Calculated properties

[PBEsol] orthorhombic Li2SiSSe2 (Imm2, no. 44): wavenumber of the lowest-lying optical phonon at the Brillouin zone centre (negative if imaginary) = 38.57 1/cm
[vdW-DF3-opt1] cubic CuPd7 (Fm-3m, no. 225): volume = 14.4 Å3/atom
[PBEsol on HSE06 bands+SOC] cubic Zn3MgO4 (P-43m, no. 215), ε_[001] = -3%, uniaxial: isotropic average of the electron mobility at room temperature = 233.1 cm2/V·s, μ_e along the stress axis at room temperature = 230.8 cm2/V·s, average μ_e perpendicular to the stress direction at room temperature = 234.3 cm2/V·s
[r2SCAN] monoclinic NiMg2N2 (C2/m, no. 12), (001) plane strained biaxially by +1.5%: wavenumber of the lowest-lying optical phonon at the Brillouin zone centre (negative if imaginary) = 140.9 1/cm